DFT results

| compound | space group | functional | result |
|---|---|---|---|
| NiFeTi₂As₂ | No. 122 | HSE06 | calculated minimum direct band gap 1.65 eV |
| ZrHfScN₃ | No. 44 | r²SCAN | formation energy per atom -2.05 eV atom⁻¹ |
| Al₄Co₂Mn | No. 166 | phonons alone in PBEsol, with the spins held in order, at 300 K | phonon-limited electron mean free path at 300 K 10.4 nm; resistivity due to electron-phonon scattering at 300 K 15.67 uOhm cm |
| Al₃Cu₂Ac | No. 191 | r²SCAN | r2SCAN resistivity of a square wire of width 8 nm at 300 K 30.6 uOhm cm |